## trigonal Ag2Mn7Ru3 (space group P3m1)
SevenNet-0 (machine-learned potential) results
ΔHf: 0.24 eV atom⁻¹

## tetragonal AlO4Zn2 (space group I4/mmm)
r2SCAN results
ΔHf: -1.69 eV atom⁻¹

## hexagonal Sb3Se4 (space group P63/m)
PET-OMAD-S (machine-learned potential) results
ΔHf: -0.12 eV atom⁻¹

## cubic Cu3MoTe4 (space group P-43m)
r2SCAN results
ΔHf: -0.12 eV atom⁻¹

## tetragonal Ge7Sn (space group P-4m2)
AM05 results
remark: doubtful: it includes the strain energy of another functional's geometry
ΔHf: 0.03 eV atom⁻¹

## CO2 (space group P42/mnm), started as P42/mnm
r2SCAN+rVV10 results
ΔHf: -1.40 eV atom⁻¹

## TlAs2 (space group P6/mmm)
LDA results
ΔHf: 0.26 eV atom⁻¹

## monoclinic Au2In6Pd (space group C2/c)
PET-OMat-S (machine-learned potential) results
ΔHf: -0.32 eV atom⁻¹

## Y3PtLi2 (space group P-3m1)
SevenNet-0 (machine-learned potential) results
ΔHf: -0.36 eV atom⁻¹

## Au4Ag4Si (space group I4/mmm)
OFR2 results
remark: doubtful: it includes the strain energy of another functional's geometry
ΔHf: 0.03 eV atom⁻¹

## cubic SnTa (space group F-43m)
mBEEF results
ΔHf: 1.71 eV atom⁻¹

## Sb4TeSe3Br4 (space group P3m1)
rVV10 results
ΔHf: -0.55 eV atom⁻¹

## trigonal CdHgSeTe (space group P3m1)
r2SCAN results
ΔHf: -0.41 eV atom⁻¹

## orthorhombic Br2CSe4 (space group Pna21)
rVV10 results
ΔHf: 0.05 eV atom⁻¹

## tetragonal SnTi8 (space group I4/mmm)
HSE06 results
remark: doubtful: it includes the strain energy of another functional's geometry
ΔHf: -0.11 eV atom⁻¹

## trigonal C8Si5Ta3 (space group P3m1)
HSE06 results
remark: doubtful: it includes the strain energy of another functional's geometry
ΔHf: 0.00 eV atom⁻¹